{"compound": "InGaAl3B3N8", "space_group": "Pm", "method": "WC", "remark": "doubtful: it includes the strain energy of another functional's geometry", "formation enthalpy [eV atom⁻¹]": -0.86}
{"compound": "ordered WZrS₃Te₀.₅Se₀.₅", "system": "2D sheet", "method": "DFT-PBEsol", "mean nearest-neighbour distance [Å]": 2.473, "height difference Δz between the highest and lowest atoms [Å]": 3.525, "unit cell dimension a [Å]": 6.721, "b-axis length [Å]": 11.84, "average distance from Se to its 3 nearest neighbors [Å]": 2.606, "average distance from Te to its 3 nearest neighbors [Å]": 2.801}
{"compound": "LaSi", "space_group": "#63", "system": "(100) surface, thickness t = 4.6 Å", "method": "DFT (r2SCAN)", "remark": "doubtful: it includes the strain energy of another functional's geometry", "E_surf [J m⁻²]": 1.23}
{"compound": "Ga₂RhRu", "space_group": "#225", "system": "neutral Rh monovacancy, 32-atom supercell, referenced to the pure elements", "method": "DFT-PBEsol", "remark": "doubtful", "defect formation enthalpy ΔHf [eV]": 1.98}
{"compound": "MoSeTe", "space_group": "#62", "method": "PET-OMat-S+D3(BJ) (machine-learned potential)", "arithmetic mean of the Voigt and Reuss shear moduli [GPa]": 31.77, "E_VRH [GPa]": 79.69, "νH": 0.254}
{"compound": "ordered Si₀.₅Ge₂.₅N₄", "space_group": "#6", "method": "DFT-PBEsol", "remark": "doubtful", "formation enthalpy [eV atom⁻¹]": -0.36}
{"compound": "O₂Ti", "space_group": "#62", "system": "(010) surface, thickness t = 9.4 Å", "measured": "O2Ti (rutile, P42/mnm): mean surface energy 2.2 J/m² (anhydrous surface)", "method": "MACE-MPA-0 (machine-learned potential)", "E_surf [J m⁻²]": 0.53}
{"compound": "GaSb₃Se₄Te₂", "system": "2D sheet", "method": "DFT (r2SCAN)", "unit cell dimension a [Å]": 4.031, "b-axis length [Å]": 7.265, "height difference Δz between the highest and lowest atoms [Å]": 6.760}
{"compound": "ordered Hf₀.₅Zr₀.₅GeO₄", "space_group": "#82", "system": "neutral Ge monovacancy (site 1 of 2), simulation box of 24 atoms", "method": "revPBE", "calculated largest gap near EF [eV]": 3.297, "calculated energy gap between occupied and unoccupied states [eV]": 0.474}
{"compound": "Al₃As₂P", "space_group": "#9", "method": "PET-OMat-S (machine-learned potential)", "arithmetic mean of the Voigt and Reuss shear moduli [GPa]": 41.80, "E_VRH [GPa]": 105.0, "frequency of the highest optical mode at Γ in the computed cell [cm⁻¹]": 408.6, "energy relative to the composition-weighted average of AlP and AlAs in their F4̄3m forms [meV/atom]": 2.717, "νH": 0.256, "empirically estimated Vickers hardness [GPa]": 6.312}
{"compound": "Ni3Fe", "space_group": "I4/mmm", "system": "(100) surface, 5.2 Å film", "method": "DFT-PBEsol", "E_surf [J m⁻²]": 2.75}
{"compound": "As₄Ga₃In₃Sb₂", "space_group": "#8", "system": "(010) surface, thickness t = 19.2 Å", "method": "PBEsol0", "VBM depth below vacuum [eV]": 5.23}